First-principles data

PET-OMat-S (machine-learned potential) predicts that the (100) facet of manganese mercury sulfide (Mn2HgS3) in Imm2 (film 4.1 angstroms in thickness) has a surface formation energy of 0.32 J/m2.